compound & symmetry & system & method & result \\
\hline
NpBr₃ & P6₃/m, No. 176 & - & hybrid DFT (HSE06) & theoretical Eg 3.1 eV \\
CaCuZnAl & R3m, No. 160 & neutral copper-site vacancy, cell size N_atoms = 32 & HISS & density of states N(E) averaged over approximately EF ± 0.4 eV 0.317 states/eV per atom \\
Y2ScInO & P4/mmm & neutral Y-on-In antisite, 30-atom cell & DFT-PBEsol & density of states N(E) averaged over approximately EF ± 0.4 eV 0.775 states/eV per atom \\
Sc₂Zr₂BiAs & I4mm, No. 107 & bismuth-site lead, 1 of 5 replaced & hybrid DFT (HSE06) & density of states N(E) averaged over approximately EF ± 0.4 eV 0.721 states/eV per atom \\